When a surface Ti atom (bonded to 5 N and H; 0.1 Å below the adsorbate-free surface's top heavy atom; one of 3 alike) beside the adsorbed product of the step SiH3(NSi2H6) → SiH3* + NSi2H6* on clean TiN(100) (surface coverage 0.86 nm⁻²) is calculated with r²SCAN ΔSCF on r²SCAN+rVV10 geometries (remark: its lab check passed, but had no case like this; the program warned about the relaxation's electronic state; its calibration, in a metal, may not carry over; the product may have lower forms), the core-level Ti 2p3/2 binding energy (from the Fermi level, calibrated to one measured line) is 454.77 eV.

When a surface Ti atom (bonded to 7 Si, and to N of the adsorbate; 0.2 Å above the adsorbate-free surface's top heavy atom; one of 2 alike) beside intact adsorbed Ta(NtBu)(NEt2)3 on clean (001)-oriented C54 TiSi₂ surface (surface coverage 0.64 nm⁻²) is calculated with PBEsol ΔSCF on r²SCAN+rVV10 geometries (remark: its lab check passed, but had no case like this; the thin slab distorts; the surface is metastable, as it has a lower form; partly dissociated, with a bond stretched by over 18%; its calibration, in a metal, may not carry over; at best metastable, as a reacted form is lower; a bond of the surface opens), the core-level Ti 2p3/2 binding energy (from the Fermi level, calibrated to one measured line) is 454.04 eV.

When a Ti atom (bonded to 2 O at 1.97 to 2.21 Å, 3 N at 1.99 to 2.10 Å and 1 F at 2.22 Å; bonded to the added F; in the electrode's outer plane that the polarization points towards) at interstitial F (1.1 Å outside the electrode's outer plane that the polarization points towards) in a stack of TiN(111)/Hf₀.₅Zr₀.₅O₂/TiN(111) heterostructure with an orthorhombic Hf₀.₅Zr₀.₅O₂ layer is calculated with LAK ΔSCF on r²SCAN geometries (remark: atoms' shifts narrowly missed their lab check; one small model of the interface; the stack's own moments are left out), the core-level Ti 2p3/2 binding energy (from the Fermi level, calibrated to one measured line) is 454.74 eV and the core-level Ti 2p binding-energy shift (relative to the mean line inside the electrode without the defect) is -0.25 eV.

When a surface Ti atom (bonded to 5 O, and to Cl of the adsorbate; 0.6 Å below the adsorbate-free surface's top heavy atom) beside reacted SiCl4 (split into Cl3Si (on O and Ti) and Cl (on Ti)) on bare anatase TiO2(101) (coverage 0.86 per nm²) is calculated with PBEsol ΔSCF on r²SCAN+rVV10 geometries (remark: its lab check passed, but had no case like this; its calibration, in a metal, may not carry over; other products may be lower; less sure for a transition metal in a compound), the core-level Ti 2p3/2 binding energy (from the vacuum level of the adsorbate-free surface, calibrated to one measured line) is 463.12 eV.

When a surface Ti atom (bonded to 9 Ti, and to 3 C of the adsorbate; 0.2 Å above the adsorbate-free surface's top heavy atom) beside reacted acetylacetone (enol) (split into C5H7O (on Ti), O (on Ti) and H (on Ti)) on clean Ti(0001) (surface coverage 0.84 nm⁻²) is calculated with PBEsol ΔSCF on r²SCAN+rVV10 geometries (remark: its lab check passed, but had no case like this; other products may be lower), the core-level Ti 2p3/2 binding energy (from the Fermi level, calibrated to one measured line) is 453.75 eV and the core-level Ti 2p3/2 binding-energy shift (relative to the substrate's own line) is 0.01 eV.

We ran LAK ΔSCF on r²SCAN geometries on a Ti atom (bonded to 1 C at 2.08 Å, 4 Al at 2.77 to 2.92 Å and 4 Ti at 2.88 to 2.98 Å; 3.3 Å from the defect's centre; 4.1 Å into the electrode from the electrode's outer plane) at Cl on C's site (0.8 Å into the electrode from the electrode's outer plane) in a stack of monoclinic HfO₂(001) film with Ti₃AlC(001) top and bottom electrodes (remark: atoms' shifts narrowly missed their lab check; one small model of the interface; includes a wider rearrangement of the stack; the stack's own moments are left out) and found that its core-level Ti 2p3/2 binding energy (from the Fermi level, calibrated to one measured line) is 453.97 eV and its core-level Ti 2p binding-energy shift (relative to the mean line inside the electrode without the defect) is -0.14 eV.

We ran PBEsol ΔSCF on r²SCAN geometries on a Ti atom (bonded to 5 N at 2.00 to 2.16 Å and 1 F at 2.10 Å; bonded to the added F; in the electrode's outer plane) at F on O's site (1.9 Å into the amorphous ZrO2 from the electrode's outer plane) in a stack of amorphous ZrO2 between TiN(001) electrodes with 5.2 more O per nm² (remark: atoms' shifts narrowly missed their lab check; one small model of the interface) and found that its core-level Ti 2p3/2 binding energy (from the Fermi level, calibrated to one measured line) is 455.92 eV, its core-level Ti 2p binding-energy shift (relative to the mean line inside the electrode without the defect) is 0.39 eV, its initial-state part of the Ti 2p shift (relative to the mean line inside the electrode without the defect) is 0.42 eV and its final-state (screening) part of the Ti 2p shift (relative to the mean line inside the electrode without the defect) is -0.03 eV.

We ran RPBE ΔSCF on r²SCAN+rVV10 geometries on a Ti atom (in C4H12N2Ti; bonded to 2 N, and to 4 Cu of the surface) of the adsorbed product of the step Ti(NMe2)3* → Ti(NMe2)2* + NMe2* (earlier: Ti(NMe2)4 dissociates at its bond to NMe2) on clean Cu(111) (surface coverage 1.14 nm⁻²) (remark: its lab check passed, but had no case like this; its calibration, in a metal, may not carry over; the product may have lower forms; less sure for a transition metal in a compound) and found that its core-level Ti 2p3/2 binding energy (from the Fermi level, calibrated to one measured line) is 454.74 eV.

We ran PBEsol ΔSCF on r²SCAN+rVV10 geometries on a Ti atom (in ClTi; bonded to Cl, and to 3 O of the surface) of the adsorbed product of the step O-H* + (O)2TiCl2* → (O)3TiCl* + HCl (earlier: TiCl4 binds at O-H and loses Cl as HCl, then the grafted group loses Cl as HCl to another O-H) on hydroxylated α-Al2O3(0001), with 15.3 bridging OH per nm² (coverage 0.73 per nm²) (remark: its lab check passed, but had no case like this; its calibration, in a metal, may not carry over; the product may have lower forms; less sure, as electrons probably drifted into a level that the hole pulls down; less sure for a transition metal in a compound) and found that its core-level Ti 2p3/2 binding energy (from the vacuum level of the adsorbate-free surface, calibrated to one measured line) is 460.86 eV.

We ran HSE06 ΔSCF on r²SCAN+rVV10 geometries on a Ti atom (in Cl3Ti; bonded to 3 Cl, and to 2 O of the surface) of the adsorbed product of the step O-H* + TiCl4 → O-TiCl3* + HCl on hydroxylated ZnO(10-10) surface of wurtzite with 3.0 terminal OH, 3.0 bridging OH and 3.0 H₂O molecules per nm² (surface coverage 0.75 nm⁻²) (remark: its lab check passed, but had no case like this; its calibration, in a metal, may not carry over; the product may have lower forms; less sure, as electrons probably drifted into a level that the hole pulls down; less sure for a transition metal in a compound) and found that its core-level Ti 2p3/2 binding energy (from the vacuum level of the adsorbate-free surface, calibrated to one measured line) is 461.97 eV.

When a Ti atom (in Cl3Ti; bonded to 3 Cl, and to 2 O of the surface) of the adsorbed product of the step TiCl3* → TiCl2* + Cl* (earlier: TiCl4 dissociates at its bond to Cl) on bare monoclinic HfO2(-111) (coverage 0.76 per nm²) is calculated with HSE06 ΔSCF on r²SCAN+rVV10 geometries (remark: its lab check passed, but had no case like this; its calibration, in a metal, may not carry over; the product may have lower forms; less sure, as electrons probably drifted into a level that the hole pulls down; less sure for a transition metal in a compound), the core-level Ti 2p3/2 binding energy (from the vacuum level of the adsorbate-free surface, calibrated to one measured line) is 463.27 eV.

We ran PBEsol ΔSCF on r²SCAN+rVV10 geometries on a Ti atom (in C9H21O3Ti; bonded to 3 O, and to 2 O of the surface) of reacted Ti(OiPr)4 (split into C9H21O3Ti (on O and Zr) and C3H7O (on Zr)) on clean m-ZrO₂(-111) (surface coverage 0.56 nm⁻²) (remark: its lab check passed, but had no case like this; its calibration, in a metal, may not carry over; other products may be lower; less sure, as electrons probably drifted into a level that the hole pulls down; less sure for a transition metal in a compound) and found that its core-level Ti 2p3/2 binding energy (from the vacuum level of the adsorbate-free surface, calibrated to one measured line) is 462.29 eV.

We ran PBEsol ΔSCF on r²SCAN+rVV10 geometries on a Ti atom (in C6H18N3Ti; bonded to 3 N, and to 2 O of the surface) of the adsorbed product of the step O-H* + Ti(NMe2)4 → O-Ti(NMe2)3* + HNMe2 on hydroxylated hexagonal La₂O₃(0001) (10.0 OH/nm²) (surface coverage 0.83 nm⁻²) (remark: its lab check passed, but had no case like this; one of several forms of this termination; the surface is metastable, as it has a lower form; its calibration, in a metal, may not carry over; the product may have lower forms; a little less sure, as it converged slowly; less sure for a transition metal in a compound) and found that its core-level Ti 2p3/2 binding energy (from the vacuum level of the adsorbate-free surface, calibrated to one measured line) is 459.38 eV.

When a Ti atom (bonded to 3 N at 2.00 to 2.14 Å and 3 O at 2.03 to 2.17 Å; bonded to the added O; in the electrode's outer plane) at interstitial O (0.9 Å outside the electrode's outer plane) in a stack of monoclinic HfO2(001) between TiN(111) electrodes is calculated with PBEsol ΔSCF on r²SCAN geometries (remark: atoms' shifts narrowly missed their lab check; one small model of the interface), the core-level Ti 2p3/2 binding energy (from the Fermi level, calibrated to one measured line) is 455.48 eV, the core-level Ti 2p binding-energy shift (relative to the mean line inside the electrode without the defect) is -0.16 eV, the initial-state part of the Ti 2p shift (relative to the mean line inside the electrode without the defect) is -0.03 eV and the final-state (screening) part of the Ti 2p shift (relative to the mean line inside the electrode without the defect) is -0.13 eV.